DFT results

O8 Sn3 Zr1 (space group I4̄2m) was studied in rigid-ion Morse (force field) (remark: doubtful: the cell and its end members may not have kept one structure), where its energy of mixing from ZrO2 and SnO2 in the P42/nmc structure equals 21.01 meV/atom.